Simulation summary

| compound | space group | case | experiment | method | remark | result |
|---|---|---|---|---|---|---|
| Sr2SnTiO6 | P4/mmm | - | - | PBE | doubtful | hole mass (harmonic mean over directions) 1.130 m_e |
| rutile SnO2 | P42/mnm | - | formation enthalpy = -581 kJ/mol (tetragonal, 293 K) | r²SCAN | doubtful: it includes the strain energy of another functional's geometry | formation energy -1.87 eV/atom |
| tetragonal BaO3Ti | #99 | - | a = 3.996, c = 4.03 Å (tetragonal perovskite, polycrystal, XRD), density = 5.9988 g/cm³ (tetragonal, single crystal, 298 K) | PBE | - | lattice constant a 3.996 Å; lattice constant c 4.227 Å; density 5.735 g/cm³; mean distance to the nearest neighbour 2.093 Å; shortest distance from O to its first shell of neighbours 1.815 Å; longest distance from O to its first shell of neighbours 2.009 Å |
| AlGaN2 | #156 | -1.5% isotropic strain within the (0001) plane | - | PBEsol | - | lattice constant a 3.100 Å; lattice constant c 15.40 Å; density 4.848 g/cm³; mean distance to the nearest neighbour 1.898 Å; shortest distance from N to its first shell of neighbours 1.887 Å; longest distance from N to its first shell of neighbours 1.956 Å |